First-principles data

vysotskite (palladium monosulfide) (space group P4₂/m, #84), at 600 K by r²SCAN => lattice thermal conductivity 9.7 W/(m K), isotopically pure lattice thermal conductivity 10 W/(m K), lattice thermal conductivity in 100 nm grains 5.6 W/(m K), lattice thermal diffusivity 4.2 mm²/s, isochoric heat capacity 2.31 MJ/(m³ K), heat capacity weighted anharmonic linewidth percent of frequency 0.86
PbFCl-type lanthanum sulfofluoride by r²SCAN => mean on site force constant (La) 142 N/m, mean on site force constant (S) 101 N/m, mean on site force constant (F) 71 N/m
marcasite-type RuAs2 (space group Pnnm) by r²SCAN => rms displacement along one axis at 298 K (Ru) 0.051 Å, rms displacement along one axis at 298 K (As) 0.059 Å
Li₃CuO₃ (space group P4₂/mnm, #136), at 300 K by r²SCAN => lattice thermal conductivity (a) 6.4 W/(m K), lattice thermal conductivity (b) 6.4 W/(m K), lattice thermal conductivity (c) 5.2 W/(m K)
Sr₃La(CN₂)₂F₅ (space group Cm, #8) by r²SCAN => static permittivity 11.2
Zn₄P₆N₁₂Se (space group I4̄3m, #217) by r²SCAN => mean on site force constant (Zn) 150 N/m, mean on site force constant (P) 781 N/m, mean on site force constant (N) 458 N/m, mean on site force constant (Se) 142 N/m
half-Heusler MgPtSb by r²SCAN => highest mode slope 4.5 cm-1/GPa, highest mode Gruneisen parameter 1.96, least Gruneisen parameter of modes from 50 cm-1 1.96, bulk modulus 105 GPa
SrPtWO₆ (space group P312, #149) by HSE06 => electronic permittivity 4.40, refractive index 2.10, birefringence 0.497, reflectance below the gap 0.125, electronic polarisability 16.1 Å³ per formula unit
Pd₂GeO₆ (space group C2/m, #12) by r2SCAN+rVV10 => rms displacement at 298 K (O, a) 0.082 Å, rms displacement at 298 K (O, b) 0.068 Å, rms displacement at 298 K (O, c) 0.087 Å
CuNiRhF₆ (space group P4₂nm, #102) by r2SCAN+U (remark: has imaginary modes; may be too low, without LO-TO splitting) => highest phonon frequency 526 cm-1
ZnInAlSe4 (space group I-4), electrons by HSE06 + SOC => highest power factor over relaxation time (300 K) 1.8 ×10¹⁰ W/(m K² s), highest power factor over relaxation time (600 K) 7.4 ×10¹⁰ W/(m K² s), highest power factor over relaxation time (900 K) 16 ×10¹⁰ W/(m K² s)
GaAlSe₃ (space group Cc, #9) by r2SCAN+rVV10 => energy of formation -0.84 eV/atom